{"compound": "HI adsorbed on the bare (110) facet of W", "system": "adsorbed as the whole molecule, 0.88 per square nanometre", "method": "RPBE", "remark": "at best metastable, as a reacted form is lower in r2SCAN+rVV10", "shortest bond from adsorbate I to surface W [Å]": 2.87}